DFT results

Compound & Space group & Method & Result \\
\hline
Zn4(P2S6)3 & C2/m & r²SCAN+rVV10 & average on-site harmonic force constant for zinc 110 N/m; average on-site harmonic force constant for phosphorus 375 N/m; average on-site harmonic force constant for sulfur 169 N/m \\
Ba1 O1 Te1 Zn1 & P6_3mc & r²SCAN+rVV10 & average on-site harmonic force constant for barium 95 N/m; average on-site harmonic force constant for zinc 118 N/m; average on-site harmonic force constant for oxygen 128 N/m; average on-site harmonic force constant for tellurium 95 N/m \\
chalcopyrite-type NaPN2 & - & r²SCAN & average on-site harmonic force constant for sodium 69 N/m; average on-site harmonic force constant for phosphorus 743 N/m; average on-site harmonic force constant for nitrogen 416 N/m \\
O2 Te1 & Ima2 & r²SCAN & average on-site harmonic force constant for tellurium 406 N/m; average on-site harmonic force constant for oxygen 196 N/m \\
Co5 O8 Rh1 & R-3m & r²SCAN+U & average on-site harmonic force constant for cobalt 367 N/m; average on-site harmonic force constant for rhodium 581 N/m; average on-site harmonic force constant for oxygen 271 N/m \\
Bi1 Cs1 Nb2 O7 & Pmc2_1 & r²SCAN & average on-site harmonic force constant for cesium 36 N/m; average on-site harmonic force constant for bismuth 189 N/m; average on-site harmonic force constant for niobium 541 N/m; average on-site harmonic force constant for oxygen 201 N/m \\
Ni1 O6 U2 & P321 & r²SCAN+U & average on-site harmonic force constant for nickel 174 N/m; average on-site harmonic force constant for uranium 427 N/m; average on-site harmonic force constant for oxygen 152 N/m \\
Ag1 O2 Pt1 & P2/m & r²SCAN & average on-site harmonic force constant for silver 94 N/m; average on-site harmonic force constant for platinum 529 N/m; average on-site harmonic force constant for oxygen 255 N/m \\
AgScTe2 & P-3m1 & r²SCAN+rVV10 & average on-site harmonic force constant for silver 27 N/m; average on-site harmonic force constant for scandium 85 N/m; average on-site harmonic force constant for tellurium 90 N/m \\
Hf1 In3 Se8 Y3 & R-3m & r²SCAN+rVV10 & average on-site harmonic force constant for yttrium 123 N/m; average on-site harmonic force constant for indium 23 N/m; average on-site harmonic force constant for hafnium 139 N/m; average on-site harmonic force constant for selenium 90 N/m \\
ZnInGaSe3S & P1 & r²SCAN+rVV10 & average on-site harmonic force constant for zinc 101 N/m; average on-site harmonic force constant for indium 151 N/m; average on-site harmonic force constant for gallium 166 N/m; average on-site harmonic force constant for selenium 133 N/m; average on-site harmonic force constant for sulfur 139 N/m \\
Lu2Ru2O7 & Fd-3m & r²SCAN & average on-site harmonic force constant for lutetium 180 N/m; average on-site harmonic force constant for ruthenium 464 N/m; average on-site harmonic force constant for oxygen 210 N/m \\
Al2 Mg2 S5 & P-3m1 & r²SCAN+rVV10 & average on-site harmonic force constant for magnesium 94 N/m; average on-site harmonic force constant for aluminum 203 N/m; average on-site harmonic force constant for sulfur 142 N/m \\
Cu1 F2 O6 S2 & P-1 & r²SCAN+rVV10 & average on-site harmonic force constant for copper 194 N/m; average on-site harmonic force constant for sulfur 1276 N/m; average on-site harmonic force constant for oxygen 405 N/m; average on-site harmonic force constant for fluorine 225 N/m \\
Al1 Nb1 Ni2 & Fm-3m & r²SCAN & average on-site harmonic force constant for nickel 57 N/m; average on-site harmonic force constant for niobium 198 N/m; average on-site harmonic force constant for aluminum 140 N/m \\
Co7 Ge6 Ti4 & Im-3m & r²SCAN & average on-site harmonic force constant for titanium 123 N/m; average on-site harmonic force constant for cobalt 177 N/m; average on-site harmonic force constant for germanium 205 N/m \\
As1 Cu1 Ge1 Se1 & R3m & r²SCAN & average on-site harmonic force constant for copper 85 N/m; average on-site harmonic force constant for germanium 164 N/m; average on-site harmonic force constant for arsenic 149 N/m; average on-site harmonic force constant for selenium 150 N/m \\
C4H6ClLiO6 & P-1 & r²SCAN+rVV10 & average on-site harmonic force constant for lithium 78 N/m; average on-site harmonic force constant for hydrogen 230 N/m; average on-site harmonic force constant for carbon 837 N/m; average on-site harmonic force constant for oxygen 395 N/m; average on-site harmonic force constant for chlorine 1333 N/m \\
K1 Nd1 O8 S2 & P-1 & r²SCAN & average on-site harmonic force constant for potassium 47 N/m; average on-site harmonic force constant for neodymium 189 N/m; average on-site harmonic force constant for sulfur 1239 N/m; average on-site harmonic force constant for oxygen 362 N/m \\
Ba2CaCu2HgO6 (Hg1212) & - & r²SCAN & average on-site harmonic force constant for barium 107 N/m; average on-site harmonic force constant for calcium 118 N/m; average on-site harmonic force constant for copper 228 N/m; average on-site harmonic force constant for mercury 242 N/m; average on-site harmonic force constant for oxygen 140 N/m \\
Hf1 Mn2 Se6 & C2/m & r²SCAN+rVV10 & average on-site harmonic force constant for manganese 160 N/m; average on-site harmonic force constant for hafnium 147 N/m; average on-site harmonic force constant for selenium 116 N/m \\
CaMnGeO4 & Pnma & r²SCAN+U & average on-site harmonic force constant for calcium 138 N/m; average on-site harmonic force constant for manganese 130 N/m; average on-site harmonic force constant for germanium 582 N/m; average on-site harmonic force constant for oxygen 216 N/m \\
Ba2CuO2Se & P4/mmm & r²SCAN & average on-site harmonic force constant for barium 94 N/m; average on-site harmonic force constant for copper 152 N/m; average on-site harmonic force constant for oxygen 99 N/m; average on-site harmonic force constant for selenium 61 N/m \\
Fe2VGa & Fm-3m & r²SCAN & average on-site harmonic force constant for iron 169 N/m; average on-site harmonic force constant for vanadium 160 N/m; average on-site harmonic force constant for gallium 171 N/m \\